First-principles data

InAl2As3 (Imm2), +2% axial strain in the [001] direction
functional: DFT-PBEsol
electron band mass: 0.07 m₀

C4H9Cl2F3O3PSSb (P21/c)
functional: optB88-vdW
electron band mass: 2.85 m₀

C4H2N10O7 (Pc), at 3 GPa
functional: DFT (LDA)
remark: doubtful
electron band mass: 4.41 m₀

ordered Sn2.5Si0.5N4 (R-3m), keeping the Sn5GeN8 lattice
functional: DFT-PBEsol
remark: doubtful: the gap is so narrow that the bands may be inverted
electron band mass: 0.11 m₀

Kr (P63/mmc), at 1.5 GPa
functional: r2SCAN+D3(BJ)
electron band mass: 0.41 m₀
lab value: Kr (solid, Fm-3m) at ambient pressure: electron mass = 0.5 m_e (from Wannier series of methyl iodide impurity, impurity absorption spectra)

GaAl4P4As (R3m), +3.6% shear deformation between [0001] and [11-20]
functional: DFT-PBEsol
electron band mass: 0.33 m₀

MgHgGe2P4 (I-4)
functional: DFT-HSE06
electron band mass: 0.14 m₀

Cd3Zn3Se5Te (P3m1), +1.6% isotropic strain within the (0001) plane
functional: MS-PBEl
electron band mass: 0.09 m₀

SnCl3Br (Pmn21), at 0.5 GPa
functional: PBEsol+D3(BJ)
electron band mass: 0.78 m₀

Be2CuGaTe4 (I-42m)
functional: DFT (LDA)
electron band mass: 0.32 m₀

MgCd2HgS4 (I-42m), +1.6% axial strain in the [100] direction
functional: DFT-r2SCAN
electron band mass: 0.18 m₀

SiSSe (Ima2)
functional: r2SCAN+D3(BJ)
electron band mass: 0.86 m₀

GeSi13 (Cm)
functional: LAK
remark: doubtful
electron band mass: 0.28 m₀

Mo3Se2S2Te2 (Cm), at 1.5 GPa
functional: r2SCAN+SOC
remark: doubtful
electron band mass: 0.64 m₀

NaInHfF6 (P312), +1% isotropic strain within the (10-10) plane
functional: BLYP
electron band mass: 0.75 m₀

K3Tl2AuO2Te (P-4m2)
functional: DFT-PBEsol
electron band mass: 0.60 m₀

CaMgYTaO6 (F-43m)
functional: DFT-PBEsol
remark: doubtful: two programs disagree under PBEsol
electron band mass: 0.91 m₀

SrZrO3 (Pnma)
functional: DFT-PBEsol
electron band mass: 0.68 m₀

C8H6Se2 (P21/c)
functional: TASK
remark: doubtful
electron band mass: 2.81 m₀

SiC2N4 (Pn-3m), +3% isotropic strain within the (001) plane
functional: WC
electron band mass: 0.76 m₀

ordered Cs0.5Na0.5Br (P4/nmm), -0.75% isotropic strain within the (001) plane
functional: optB88-vdW
electron band mass: 0.35 m₀

GeAs4STe6 (P-3m1)
functional: r2SCAN+rVV10
electron band mass: 0.19 m₀

CuAg3Hg2Si2S8 (P1), at 1.5 GPa
functional: AM05
electron band mass: 0.19 m₀

MnGeI4 (C2/m)
functional: r2SCAN+rVV10
remark: doubtful
electron band mass: 1.27 m₀